Computed values

When a Ta atom (bonded to 5 N, and to 2 Ru of the surface) of intact adsorbed Ta(NMe2)5 on bare Ru(0001) (coverage 0.99 per nm²) is calculated with r2SCAN+rVV10 (remark: at best metastable, as a reacted form is lower), the shortest Ta–N bond length is 2.08 angstrom, the maximum bond distance r$_{max}$(Ta–N) is 2.32 angstrom, the shortest adsorbate–surface Ta–Ru distance is 2.73 angstrom, the maximum Ta–Ru bond distance to the substrate is 2.87 angstrom and the z coordinate relative to the highest non-hydrogen atom of the slab without adsorbate is 2.5 angstrom.
When a surface Ta atom (bonded to 5 N, and to Cl of the adsorbate; 0.6 Å below the adsorbate-free surface's top heavy atom; one of 2 alike) beside reacted SiH2Cl2 (split into ClH2Si (on Ta) and Cl (on Ta)) on structurally distorted (100)-oriented cubic TaN with a bare surface (coverage 0.65 × 10¹⁴ cm⁻²) is calculated with r2SCAN+rVV10 (remark: the thin slab distorts; the surface is metastable, as it has a lower form; other products may be lower), the shortest Ta–N bond length is 2.20 angstrom, the maximum bond distance r$_{max}$(Ta–N) is 2.30 angstrom and the substrate–adsorbate bond distance d(Ta–Cl) is 2.60 angstrom.